{"compound": "CsCl-type MnPd", "method": "SevenNet-l3i5 (machine-learned potential)", "remark": "not the ground state; without LO-TO splitting", "ω_max(Γ) [cm^-1]": 132}
{"compound": "tetragonal TiIrCo2", "space_group": "#123", "system": "+1% equibiaxial strain in (110), other strain components zero", "method": "DFT (PBEsol)", "density of electronic states g(E) within roughly 0.2 eV on either side of the Fermi level [states/eV per atom]": 1.117, "Fermi-surface average of vF [10⁵ m/s]": 2.967, "strain energy Es [meV/atom]": 4.240, "mean in-plane normal stress in the tension-positive convention [GPa]": 6.074}
{"compound": "HfPbSiGeO8", "space_group": "Imm2", "method": "SevenNet-0 (machine-learned potential)", "remark": "without LO-TO splitting", "ω_max(Γ) [cm^-1]": 785}
{"compound": "rhombohedral SnAl2HfO6", "space_group": "#146", "method": "MACE-MPA-0 (machine-learned potential)", "average volume per atom [Å^3/atom]": 11.1}